First-principles data

RPBE//rev-vdW-DF2 gives the conversion of one adsorbed N$_2$H$_4$ to 2 adsorbed NH$_2$ species on the molybdenum (321) surface precovered by CO at an areal density of 9.0 per nm² (1.11 nm² cell) (remark: the layer rearranges into a lower form than its reference; the layer has a lower arrangement that the search missed; counts from the reactant's rearranged layer; the search may have missed a lower arrangement of the layer) a reaction barrier measured from the adsorbed reactant of 0.39 eV.

rev-vdW-DF2 gives the reaction SiOC(CH3)(CHC(CH3)(O))* → acac* + Si* on Sc/Si-terminated ScSi(010) (axes c < a < b) (acac: acetylacetonate) (remark: this method missed its lab check) a reaction barrier measured from the adsorbed reactant of 0.18 eV.

RPBE//rev-vdW-DF2 gives the surface reaction Ru(acac)3(ads) → Ru(acac)2(ads) + acac(ads) on Ru(0001) at an initial Si coverage of 12.6 nm⁻² (1.59 nm² cell, acac: acetylacetonate) (remark: the surface itself rearranges; an adsorbed state may be short-lived; the layer has a lower arrangement that the search missed; the search may have missed a lower arrangement of the layer; the path may rise further; only an estimate, as no saddle converged; the reactant is unbound in this method, so this means little) a reaction barrier measured from the adsorbed reactant of 1.71 eV.

r2SCAN+rVV10//rev-vdW-DF2 gives the Cl-transfer step from adsorbed BCl$_3$ to the Rh(100) surface, BCl$_3$* → BCl$_2$* + Cl* (remark: the same calculation in rev-vdW-DF2 missed its lab check) a reaction barrier measured from the adsorbed reactant of 0.08 eV and a transition-state energy relative to the gas-phase reactant of -1.94 eV.

RPBE//rev-vdW-DF2 predicts that the reaction Ir(MeCp)(cod)* → Ir(MeCp)* + cod* on Ir(111) precovered with 0.6 (MeCp) per nm² (1.61 nm² cell, cod: 1,5-cyclooctadiene) (remark: DFT didn't follow the whole path; the reactant is unbound in this method, so this means little) has a reaction barrier measured from the adsorbed reactant of 2.53 eV.

RPBE//rev-vdW-DF2 gives cyclo[CH$_2$CH$_2$CHCHCH]* → CpH* + H* on Si-terminated Mo$_5$Si$_3$(110) a reaction barrier measured from the adsorbed reactant of 0.69 eV.

optB88-vdW//rev-vdW-DF2 gives the reaction Zr(CH3CH(CH2)CH3)CpCl2* → ZrCpCl2* + CH3CH(CH2)CH3* on Al-terminated D023-ZrAl3(110) (remark: the same calculation in rev-vdW-DF2 missed its lab check; the barrier may be too low, as DFT didn't follow the whole path) a reaction barrier measured from the adsorbed reactant of 0.07 eV.

r2SCAN+rVV10//rev-vdW-DF2 predicts that the reaction AlH3(N(CH3)3)* → AlH2(N(CH3)3)* + H* on Al/Ni-terminated NiAl(110) precovered with 2.4 dmap per nm² (1.64 nm² cell, dmap: 1-dimethylamino-2-propoxide) (remark: the same calculation in rev-vdW-DF2 missed its lab check on clean surfaces' barriers; the layer has a lower arrangement that the search missed) has a reaction barrier measured from the adsorbed reactant of 0.11 eV.

RPBE//rev-vdW-DF2 predicts that the reaction Al(CH3CH(CH2)CH3)2(Me-amd)* → Al(CH3CH(CH2)CH3)(Me-amd)* + CH3CH(CH2)CH3* on Al/Ru-terminated RuAl(110) (Me-amd: N,N'-dimethylacetamidinate) (remark: the reactant is unbound in this method, so this means little) has a reaction barrier measured from the adsorbed reactant of 0.51 eV.

r2SCAN+rVV10//rev-vdW-DF2 predicts that F–H bond cleavage in HF* on Si-terminated tetragonal MoSi$_2$(112) precovered to 16.9 F per nm² (1.24 nm² cell) (remark: the same calculation in rev-vdW-DF2 missed its lab check on clean surfaces' barriers; the surface itself rearranges; the layer has a lower arrangement that the search missed; the barrier may be too high, as the path starts above the reactants' lowest state; the layer rearranges into a higher form than its reference, and a lower one may exist; may include a further rebuilding of the surface) has a reaction barrier measured from the adsorbed reactant of 0.92 eV.

optB88-vdW//rev-vdW-DF2 gives dissociation of adsorbed SiH$_3$CH$_3$ into SiH$_2$CH$_3$* and H* on the Ni/Si-terminated (111) surface of NiSi at a Cp precoverage of 1.9 nm⁻² (1.54 nm² cell) (remark: the same calculation in rev-vdW-DF2 missed its lab check on clean surfaces' barriers; an adsorbed state may be short-lived) a reaction barrier measured from the adsorbed reactant of 0.37 eV.

RPBE//rev-vdW-DF2 gives the reaction Cu(cod)* → Cu(cyclo[CH2CH2CHCHCH2CHCHCH])* + H* on Al/Cu-terminated θ-CuAl2(101) (cod: 1,5-cyclooctadiene) a reaction barrier measured from the adsorbed reactant of 1.26 eV.

rev-vdW-DF2 predicts that the reaction CH2CCHCCH* → CH2CCHCC* + H* on Al/Cu-terminated η2-CuAl(001) (axes b < c < a) (remark: this method missed its lab check) has a reaction barrier measured from the adsorbed reactant of 1.00 eV and a transition-state energy relative to the gas-phase reactant of -2.07 eV.

optB88-vdW//rev-vdW-DF2 predicts that the reaction SiH2I2* → SiHI2* + H* on Si-terminated CoSi2(111) precovered with 6.3 I per nm² (1.12 nm² cell) (remark: the same calculation in rev-vdW-DF2 missed its lab check on clean surfaces' barriers; the layer has a lower arrangement that the search missed) has a reaction barrier measured from the adsorbed reactant of 1.02 eV and a transition-state energy relative to the gas-phase reactant of 0.41 eV.

r2SCAN+rVV10//rev-vdW-DF2 predicts that the reaction Ni(CH3CH(CH2)CH3)Cl* → NiCl* + CH3CH(CH2)CH3* on Al-terminated Ni2Al3(10-11) (remark: the same calculation in rev-vdW-DF2 missed its lab check) has a reaction barrier measured from the adsorbed reactant of 0.21 eV.

r2SCAN+rVV10//rev-vdW-DF2 predicts that Br transfer to the surface (MoOBr$_2$* → MoOBr* + Br*) on the Si-terminated Mo$_3$Si(110) slab with a preadsorbed O layer of 11.8 atoms nm⁻² (1.35 nm² cell) (remark: the same calculation in rev-vdW-DF2 missed its lab check on clean surfaces' barriers; the surface itself rearranges; the layer rearranges into a higher form than its reference, and a lower one may exist; the layer has a lower arrangement that the search missed; the saddle has no imaginary mode on a rigid slab) has a reaction barrier measured from the adsorbed reactant of 0.22 eV.